Within r²SCAN, near-interfacial O_i defect in an a-HfO2/a-InGa3Zn2O8 stack (d = 3.4 Å from interface 2 into a-HfO2, first shell: 2 Hf / 1 O (charge +2), 3 Hf (charge -2)) (remark: one site in one model; a metastable level in HSE06; the glass itself may hold the carrier; the defect moves or rebonds away from this site; its depth differs with its charge; the same calculation in HSE06 missed its lab check) is found to have a (0/-1) charge transition level above the VBM of amorphous InGa3Zn2O8 of 0.65 eV, a (0/-2) charge transition level above the VBM of amorphous InGa3Zn2O8 of 0.54 eV and a (-1/-2) charge transition level above the VBM of amorphous InGa3Zn2O8 of 0.42 eV.